Computed values

compound; case; functional; remark; out-of-plane internal field E_int in the film (positive if parallel to the polarization) [MV/cm]
(001)-oriented polar orthorhombic Hf0.5Zr0.5O2 (space group Pca2_1) between short-circuited (110)-oriented tungsten electrodes; 8 cation layers, chemically ordered alloy, body-centered cubic W strained into lattice match with the film, sharp-interface monodomain model, P relative to Fm-3m fluorite, top-interface N excess of 1/2 per terminating cation, polarized from top to bottom; PBEsol on r2SCAN+rVV10 geometries; not checked against measurements; 0.5
(001)-oriented polar orthorhombic Hf0.5Zr0.5O2 (space group Pca2_1) between short-circuited (110)-oriented molybdenum electrodes; 8 cation layers thick, ordered alloy, bcc Mo strained to match the film, abrupt interfaces, single domain, polarization relative to cubic fluorite, 1/2 extra N per outermost cation at the top interface, P pointing toward that interface; PBEsol on r2SCAN+rVV10 geometries; not checked against measurements; -0.3
(111)-oriented polar orthorhombic Hf0.5Zr0.5O2 (space group Pca2_1) between short-circuited (0001)-oriented ruthenium electrodes; 6 cation planes thick, ordered alloy, hcp Ru strained to fit the film, abrupt single-domain model, polarization counted from cubic fluorite, with La in place of all the outermost cations and 1/2 O removed for each outermost cation at its top interface, polarized away from the top interface; PBEsol on r2SCAN+rVV10 geometries; not checked against measurements; -3.3